Computed values

r2SCAN on HSE06 geometries gives a vanadium atom occupying a Ti lattice site in rutile titanium(IV) oxide [No. 136] (charge 0, spin 1/2, about C2v symmetry, nucleus: Ti with 6 O at 1.94 to 1.98 Å, 3.58 Å from the atom with the most spin, mean of 4 alike) (remark: not checked against measurements; its structure isn't quite that of the measured centre) a CQ(⁴⁷Ti) of -17.2 MHz.